Task: estimate the r²SCAN shifted to the HSE06 gap result for Cr1 Pa1 Se4 (C2/c).
Answer: refractive index extrapolated to infinite wavelength 3.58, electronic part of the relative permittivity (ε_el) 12.9, refractive index at 589 nm 4.30, birefringence in the long-wavelength limit 0.192, Δn at 589 nm 0.363 and threshold energy for direct absorption of 1 per micrometer 1.30 eV

Q: What does r²SCAN give for the 119Sn Mössbauer spectrum of Ba2MnSnO6 (Fm-3m)?
A: The Sn Mössbauer isomer shift with respect to CaSnO₃ or SnO₂ is 0.08 mm/s, the Mössbauer quadrupole splitting of tin is 0.00 mm/s, the EFG V_zz (Sn) is 0.012 ×10²¹ V/m² and the (V_xx − V_yy)/V_zz at the Sn site is 0.00.

Q: What does r²SCAN give for K2(N3)Br (P4/mbm)?
A: The electron DOS effective mass is 0.89 m_e, the effective density of states at the conduction band edge at room temperature is 2.1e+19 cm⁻³, the energy distance from the lowest conduction band to the next is 0.42 eV, the effective mass of holes is 2.1 m_e, the density of states effective mass of holes is 4.0 m_e and the effective density of states in the valence band at room temperature is 2e+20 cm⁻³.

Q: What does r²SCAN give for F6 In1 Rb2 Tl1 (R3̄)?
A: The avg. Bader charge (Rb) is 0.91 e, the avg. Bader charge (Tl) is 0.89 e, the avg. Bader charge (In) is 2.16 e and the avg. Bader charge (F) is -0.81 e.